Computed values

N on O's site in rutile SnO2 (P42/mnm) (charge +1, spin 1, about Cs symmetry, nucleus: Sn with 6 O at 2.06 to 2.08 Å, 3.6 Å from the atom with the most spin) was studied in r2SCAN on HSE06 geometries (remark: this charge is never the stable one; the isotropic part lacks core polarization), where its isotropic ¹¹⁹Sn hyperfine coupling a equals 37.1 MHz and its axial ¹¹⁹Sn hyperfine coupling b (A∥ = a + 2b) equals -0.79 MHz.